Within rev-vdW-DF2, an ordered monolayer of the phosphonic acid C11H25O3P (R-PO(OH)2 → RPO3H* + ½ H2, R = undecyl) on bare Rh(111) (4.6 molecules per nm², 2 per cell) is found to have a tail gauche bond count of 0 per cell, an average number of bonds between adsorbate and surface, Nb of 2 per molecule and a bond length ⟨r(O_mol–Rh_surf)⟩ of 2.12 angstrom.
2H-phase WSe2 (P63/mmc) with 6.25% substitution of O for Se (dopant density 2.0×10²¹ cm⁻³) (layered bulk crystal, periodic neutral dopants, pristine r2SCAN+rVV10 cell, no SOC) was studied in r2SCAN on r2SCAN+rVV10 geometries (remark: not checked against measurements), where its ΔE_VBM (doped minus undoped, host cores aligned) equals 0.176 eV, its retained spectral weight at the valence band maximum (VBM) equals 85 %, its O contribution to the valence band maximum equals 7.8 %, its ΔEC on doping (host-core aligned) equals 0.137 eV, its retained spectral weight at the conduction band minimum (CBM) equals 83 % and its O character of the CBM equals 1.2 %.
an added fluorine atom in amorphous Ti47N33O20 (average over simulation cells, lowest-energy site half occupied, in equilibrium with F2 treated as an ideal gas) was studied in DFT (r2SCAN) (remark: not checked against measurements; a site's energy may be too low, if the glass itself settled; a most stable site has a host atom moved to another place, and a lower one may have been missed; the glass itself settled at a site, which makes this unsure; a cell of the glass isn't fully settled; a learned potential made the glass), where its log₁₀ P (gas pressure P in bar) at 25 °C equals -160.8, its log₁₀ P (gas pressure P in bar) at 100 °C equals -126.8 and its log₁₀ P (gas pressure P in bar) at 400 °C equals -66.6.
Within BEEF-vdW on rescaled rev-vdW-DF2 geometries, the TiSi(210) slab with one Zr atom substituted at the Ti site 0.8 Å below its Si/Ti-terminated surface (axes b < c < a) (remark: the same calculation in rev-vdW-DF2 missed its lab check on pure metals) is found to have a substitution energy of Zr for Ti relative to bulk Zr and bulk Ti of -0.16 eV and a solute segregation energy (zero at the corresponding site 5.1 Å deep, negative where this site is more stable) of -0.14 eV.
the aqueous cleavage of the Si-O bond of SiH(SiH3)2-OH (a cluster model of silicon) by water (helped by H3PO4) (3 additional explicit water molecules, 1 M etchant, associative mechanism) was studied in B3LYP-D4/C-PCM (remark: this method missed its lab check), where its free-energy increase ΔG at 25 °C between the two states identified by ωB97M-V as setting the barrier equals 59.1 kJ mol⁻¹.
Within DFT (r2SCAN), the 13 O atoms (those within 4 Å of the defect) at an O vacancy (charge +2; the missing O was bonded to 2 Ga and 1 Zn; nearest metals Ga at 2.1 Å, Ga at 2.5 Å, Zn at 2.6 Å, Ga at 2.9 Å and Ga at 3.3 Å) in amorphous Ga-Zn oxide (Ga:Zn = 5:1) (remark: not checked against measurements; a learned potential made the glass; includes a lasting rearrangement of the glass; without the cell's charged background, about 0.2 eV higher per unit of positive charge) is found to have a mean initial-state O 1s core-level shift (CLS) in binding energy vs. the same atoms without the defect of 0.03 eV.
Within ωB97X-D3(BJ), the first-order saddle point on the gas-phase protolysis pathway from SiF3OH + H2O to SiF2(OH)2 + HF (S = 0 pathway) is found to have a length of the Si-F bond being cleaved of 1.96 angstrom, a Mayer bond order (MBO) of the Si–F bond being broken of 0.56, a length of the H-O bond being cleaved of 1.14 angstrom, a Mayer bond order (MBO) of the H–O bond being broken of 0.56, a d(Si–O) of the forming bond of 1.77 angstrom and a Mayer's bond order for the nascent silicon-oxygen bond of 0.85.
The Si-Si pair (Si_C–Si_C) in 4H-SiC in P63mc (4H, charge state +1, spin 1/2, hh configuration on the C sublattice, near-Cs symmetry) was studied in hybrid DFT (HSE06), where its combined contribution of all carbon atoms to the net spin magnetisation equals 0.28 electrons and its combined contribution of all silicon atoms to the net spin magnetisation equals 0.72 electrons.
Within r2SCAN-D4/SMD//B3LYP-D4, the aqueous-phase reaction Si(CH2CH2CF3)(OH)2-OSiH3 + HF + H3O⁺ breaking the Si-O bond (cluster model of a low-k film or silane monolayer) (reactants plus 3 explicit H2O, preformed etchant complex conc. 1 M, associative mechanism) (remark: this method missed its lab check; in ωB97M-V/SMD it lies below a neighboring minimum, so is no barrier from that side) is found to have a free energy of the H-transfer transition state TS3 relative to the isolated reactants at 25 °C of 48.0 kJ mol⁻¹.
adsorption structure of ClF3 on bare, non-hydroxylated β-Si3N4(0001) (coverage 0.67 per nm², reacted: split into Cl (on N) and 3 × F (on Si), 3 Cl-F bonds opened) was studied in rev-vdW-DF2//r2SCAN+rVV10 (remark: not checked against measurements; the surface is metastable, as it has a lower form), where its reactive adsorption energy relative to the gas-phase molecule (negative = exothermic) equals -11.75 eV.
the elementary step AlI3* + * → AlI2* + I* on Ni2Al3(10-11) with Al termination was studied in rev-vdW-DF2 (remark: this method missed its lab check; it probably has a faster way to split), where its activation barrier relative to the adsorbed reactant equals 0.25 eV and its ETS relative to the gas-phase reactant equals -2.67 eV.
Within HISS, N_O with added H near the a-HfO2/a-In2O3 interface (in the amorphous In2O3, 0.6 Å away from interface 1) (remark: one site in one model; a metastable level in HSE06; the glass itself may hold the carrier; the passivant doesn't stay bonded at the defect; includes a wider rearrangement of the stack; the same calculation in HSE06 missed its lab check) is found to have a Fermi level above the amorphous In2O3 VBM at which charge states +3 and +2 have equal formation energy of 2.31 eV.
A Ga atom (bonded to 4 O; 2.58 Å from the defect) at interstitial H (charge +1; as a hydroxyl; nearest metals Zn at 2.3 Å, Ga at 2.6 Å, Ga at 2.6 Å, Zn at 2.6 Å and Zn at 2.7 Å) in amorphous Ga-Zn mixed oxide with a molar Ga-to-Zn ratio of 1:1 was studied in LAK on r2SCAN geometries (remark: such values missed their lab check; a learned potential made the glass), where its C_Q(⁷¹Ga) equals -13.6 MHz.
The etch step COF2(g) → COF (on 1 As) + F (on 1 In) (COF2 breaking its C-F bond) on bare In0.5Ga0.5As(110) slab (simulation box with 1.46 nm² in-plane area) was studied in rev-vdW-DF2//r2SCAN+rVV10 (remark: not checked against measurements; the alloy is an ordered stand-in; the path starts from an adduct; the saddle covers only a later part of the step), where its ΔE‡ relative to the adsorbed reactants equals 0.03 eV, its transition-state energy minus the sum of the isolated reactant energies equals -0.48 eV and its effective activation energy Ea,eff (greatest rise from any state to any later state) equals 0.03 eV.
Within PBE0-D3(BJ)//ωB97X-D3(BJ), the reactant complex (RC) of the protolysis MoO(OH)2Cl2(g) + H2O(g) → MoO(OH)3Cl(g) + HCl(g) (singlet state) (remark: not checked against measurements) is found to have a 298 K enthalpy referenced to the isolated reactants of -37.8 kJ mol⁻¹.
the reaction Al(C2H5)3* → Al(C2H5)2* + C2H5* on Al-terminated γ-TiAl(110) precovered with 8.8 CH3 per nm² (1.37 nm² cell) was studied in r2SCAN+rVV10//rev-vdW-DF2 (remark: the same calculation in rev-vdW-DF2 missed its lab check on clean surfaces' barriers; the layer has a lower arrangement that the search missed; the surface itself rearranges; the search may have missed a lower arrangement of the layer; may include a further rebuilding of the surface; the layer is metastable; the slab's lower magnetic state isn't used; it binds differently on the clean surface), where its change in transition-state energy from the clean surface, with both energies relative to the gas equals 1.57 eV.